According to DFT-PBEsol, the (1 0 1) surface of tetragonal ScHf4Rh5 (P4/mmm, tetragonal) (6.3 Å thick layer) has a surface energy of 2.33 J/m2.

At the DFT-PBEsol level, lead incorporated on the aluminum sublattice in orthorhombic Rh5Al (Cmmm, orthorhombic) (1/6 substitution) shows a substitution energy of 2.43 eV.